WC predicts that RuPt (space group No. 123) (+1.6% (001) biaxial strain, out-of-plane dimension fixed) (remark: without LO-TO splitting) has a highest zone-center phonon frequency of 194 cm-1.

DFT-LDA predicts that BaPbZr₂O₆ (space group No. 38) (remark: doubtful: it includes the strain energy of another functional's geometry) has a formation energy of -3.24 eV/atom.

PET-OMat-S (machine-learned potential) gives W₅Mo₂ (space group No. 69) (+3% (001) biaxial strain, out-of-plane dimension fixed) an energy relative to the unstrained cell of 53.87 meV/atom and a mean in-plane stress, positive in tension of 16.68 GPa.

rev-vdW-DF2 gives BAs (space group No. 194) ((0001) biaxial strain, ε = -1%) a lowest optical phonon at the zone centre (negative if imaginary) of 25.32 cm⁻¹.

PET-OMat-S (machine-learned potential) gives MnRu₃ (space group No. 166) (remark: not the ground state) a formation energy of 0.39 eV/atom.

GGA-PBEsol gives cubic PbHfO₃ (P = 5 GPa) a shear modulus (Hill average) of 95.78 GPa, a Young's modulus (Hill average) of 247.4 GPa, an elastic constant C12 of 101.8 GPa, an elastic constant C44 of 72.44 GPa and a Poisson's ratio (Hill average) of 0.292.

r²SCAN predicts that γ-TiH (space group P42/mmc) (-1.2% biaxial strain in the (001) plane) (remark: without LO-TO splitting) has a highest zone-center phonon frequency of 1452 cm-1.

CHGNet 0.3.0 (machine-learned potential) predicts that Cu₂NiTi₃S₈ (space group No. 166) ((0001) biaxial strain, ε = -1.6%) has a volume of 17.2 Å³/atom.